1. OS3Tl2Y2 (space group No. 6), -1% biaxial strain in the (001) plane: DFT (PBE) (remark: doubtful) mean electron mass 0.66 electron masses
2. L1₁-ordered CuPt, on the lattice of NiPt: DFT (r2SCAN) mean Fermi velocity 8.401 10⁵ m/s